perovskite potassium vanadium trifluoride (space group No. 221), substitutional Sr impurity at the K site, 1 in 8 by r2SCAN+D3(BJ)-ATM (remark: not the ground state) => cell spin magnetic moment 24.93 μ_B, largest local magnetic moment (spin contribution) 2.459 μ_B
Be2H4BNO3F2 (space group R3), Sn substituting for B, 1 in 4 by DFT (LDA) => cell spin magnetic moment 1 μ_B, largest local magnetic moment (spin contribution) 0.272 μ_B
Ba2La2ZnW2O12 (space group R-3), Nb substituting for W, 1 in 4 by BEEF-vdW => cell spin magnetic moment 1.001 μ_B, largest local magnetic moment (spin contribution) 0.142 μ_B
thortveitite (scandium pyrosilicate) (space group No. 12), substitutional Br impurity at the O site (site 3 of 3), 1 in 21 by mBEEF => cell spin magnetic moment 1 μ_B, largest local magnetic moment (spin contribution) 0.401 μ_B
cubic barium difluoride, substitutional Cs impurity at the Ba site, 1 in 8 by r2SCAN+D3(BJ) => cell spin magnetic moment 1 μ_B, largest local magnetic moment (spin contribution) 0.081 μ_B
YScO2 (space group R-3m), V substituting for Sc, 1 in 7 by DFT-r2SCAN (remark: doubtful) => cell spin magnetic moment 1.999 μ_B, largest local magnetic moment (spin contribution) 1.525 μ_B
Cs5H4Br (space group No. 12), neutral vacancy on the Cs sublattice (next to 6 H), 30-atom cell by LAK => cell spin magnetic moment 1 μ_B, largest local magnetic moment (spin contribution) 0.053 μ_B
KNa2AcI6 (space group R3), neutral I interstitial, 30-atom cell by DFT-r2SCAN => cell spin magnetic moment 1 μ_B, largest local magnetic moment (spin contribution) 0.409 μ_B